clean (1̄11) face of HfO₂ in the monoclinic phase, surface Hf atom (bonded to 6 O, and to F of the adsorbate; 0.9 Å below the adsorbate-free surface's top heavy atom; one of 2 alike) beside intact adsorbed octafluorocyclobutane, at a coverage of 0.76/nm² by r²SCAN+rVV10 → minimum bond distance r_min(Hf–O) 1.97 Å, length of the longest hafnium–oxygen bond 2.26 Å, hafnium–fluorine bond distance to the adsorbate 2.66 Å